Simulation summary

* amorphous InGaZnO4, O atom (bonded to 1 In, 1 Ga and 2 Zn; 2.88 Å from the defect) at an O vacancy holding two H (charge 0; as two H on metals; the missing O was bonded to 1 Ga and 2 Zn; nearest metals Zn at 1.5 Å, Zn at 2.7 Å, Zn at 2.8 Å, Zn at 3.5 Å and Ga at 3.5 Å): LAK on r2SCAN geometries (remark: such values missed their lab check; a learned potential made the glass; the structure isn't a minimum in HSE06; includes a lasting rearrangement of the glass; the sign means little, as η is near 1) ¹⁷O quadrupolar coupling constant C_Q 3.69 MHz